## SnHg₂Zn₃Se₆ (C2)
r²SCAN results
density of states within about 0.4 eV of the Fermi energy: 0.137 states/eV per atom

## Pb₄Ge₇C₅ (Pm), pressure: 5 GPa
r²SCAN results
density of states within about 0.4 eV of the Fermi energy: 0.258 states/eV per atom

## Sr2NiO3Br (P4/nmm), on the lattice of Sr2NiO3Cl
r2SCAN+rVV10 results
density of states within about 0.4 eV of the Fermi energy: 0.237 states/eV per atom
spin polarization near the Fermi level: 63.51 %
maximum atom-resolved spin moment: 0.928 Bohr magnetons

## Ca₄As₂ClI (R3m), R3m ordering, 10% unlike pairs
DFT-LDA results
density of states within about 0.4 eV of the Fermi energy: 0.530 states/eV per atom

## MnRu₂Ga (R3̄m), +0.75% (101̄0) biaxial strain
HSE12s results
density of states within about 0.4 eV of the Fermi energy: 0.468 states/eV per atom
maximum atom-resolved spin moment: 4.091 Bohr magnetons

## Hf₄CN₃ (C2/c), shear strain of +1.5% between the [010] and [100] directions
GGA-PBEsol results
density of states within about 0.4 eV of the Fermi energy: 0.262 states/eV per atom
strain energy per atom: 1.489 meV/atom
shear stress: 2.711 GPa

## Ta₃TiRh₄Cu₁₆ (P4̄3m), pressure: 2 GPa
GGA-PBEsol results
density of states within about 0.4 eV of the Fermi energy: 0.479 states/eV per atom

## Fe₅Ge₂ (Ibam), -2% (001) biaxial strain
HSE results
density of states within about 0.4 eV of the Fermi energy: 0.370 states/eV per atom
spin polarization near the Fermi level: -37.01 %
maximum atom-resolved spin moment: 2.898 Bohr magnetons